First-principles data

| crystal | case | theory | remark | Bader effective charge of platinum in the ground state [e] | final-state partial charge on Pt from Bader analysis, including the charge of the core hole [e] | difference between the highest and lowest initial-state Pt 4f7/2 shifts of like atoms [eV] |
|---|---|---|---|---|---|---|
| bare Pt(111) | surface Pt atom (bonded to 9 Pt, and to Cl of the adsorbate; level with the adsorbate-free surface's top heavy atom; one of 3 alike) beside the adsorbed product of the step TiCl4 → TiCl3* + Cl*, coverage 0.94 per nm² | r2SCAN on r2SCAN+rVV10 geometries | the program warned about the relaxation's electronic state; the product may have lower forms | 0.05 | 0.09 | 0.08 |